crystal, symmetry, system, method, result
PbGaIO6, "P312, trigonal", -, GGA-PBEsol, lowest optical-branch frequency at the BZ center (negative for an imaginary mode) 80.33 cm^-1; average ε_∞ 4.695; direction-averaged n(0) 2.167
CaAlAsO, P63mc, -, r²SCAN, lowest optical-branch frequency at the BZ center (negative for an imaginary mode) 77.32 cm^-1; average ε_∞ 5.792; direction-averaged n(0) 2.407
Zn2SnSiO6, R3, +2.4% biaxial strain in the (11-20) plane, r²SCAN, lowest optical-branch frequency at the BZ center (negative for an imaginary mode) 93.61 cm^-1; average ε_∞ 4.122; direction-averaged n(0) 2.030
ZrLiNaSe3, "C2/m, monoclinic", -1.6% isotropic strain within the (001) plane, PET-MAD-S 1.6 (machine-learned potential), lowest optical-branch frequency at the BZ center (negative for an imaginary mode) 60.11 cm^-1
Au3Na2KP2, "R-3m, rhombohedral", -, GGA-PBEsol, lowest optical-branch frequency at the BZ center (negative for an imaginary mode) 34.96 cm^-1
ZnNi2Cu3, P6/mmm, -, HSE06, lowest optical-branch frequency at the BZ center (negative for an imaginary mode) -95.10 cm^-1
Ga5N2PSbAs, Cm, -, r²SCAN, lowest optical-branch frequency at the BZ center (negative for an imaginary mode) 57.64 cm^-1
Ag2CuSbTe4, I-42m, +2% uniaxial strain along [100], PET-OMAD-S (machine-learned potential), lowest optical-branch frequency at the BZ center (negative for an imaginary mode) 31.96 cm^-1
In2Ag2S3Se, "C2, monoclinic", -, GGA-PBEsol, lowest optical-branch frequency at the BZ center (negative for an imaginary mode) 27.60 cm^-1
W2Mo2Se7S, "Cm, monoclinic", "under uniaxial strain of -1.5% in the [001] direction, other dimensions fixed", PET-MAD-S 1.6+D3(BJ) (machine-learned potential), lowest optical-branch frequency at the BZ center (negative for an imaginary mode) 19.66 cm^-1
InGaK2O4, "P2/m, monoclinic", -, r²SCAN, lowest optical-branch frequency at the BZ center (negative for an imaginary mode) 108.8 cm^-1; average ε_∞ 3.563; direction-averaged n(0) 1.888
InGa3Ba, "I4mm, tetragonal", -, r²SCAN, lowest optical-branch frequency at the BZ center (negative for an imaginary mode) 44.19 cm^-1